LaMnSbO6 in P312, no. 149, (11-20) surface plane, 5.1 Å thick film by DFT (r2SCAN) -> E_vac − E_CBM 4.96 eV
GaAl4PAs4 in Cm, no. 8, (010) surface plane, 4.0 Å thick film by DFT-PBEsol -> E_vac − E_CBM 3.76 eV
FrLuS2 in R-3m, (11-20) surface, 9.9 Å film by hybrid DFT (HSE06) -> E_vac − E_CBM 1.56 eV
LiCl (lithium chloride), (110) thin film, roughly 12 Å in thickness, outermost Li sites occupied by Na by DFT (r2SCAN) -> E_vac − E_CBM 1.42 eV
Mn4GeS8 in F-43m, no. 216, (001) surface plane, 4.6 Å thick film by hybrid DFT (HSE06) (remark: doubtful) -> E_vac − E_CBM 5.52 eV
Pt3TeS5 in Cm, no. 8, 2D slab, 2 layers thick by r2SCAN+D3(BJ) (remark: doubtful) -> E_vac − E_CBM 4.27 eV
BeCdHgS3 (beryllium cadmium mercury sulfide) in P3m1, no. 156, (11-20) surface plane, 5.8 Å thick film by DFT-PBEsol -> E_vac − E_CBM 4.14 eV
CsBH4 in F-43m, (001) surface, 3.6 Å film by DFT (r2SCAN) -> E_vac − E_CBM 0.55 eV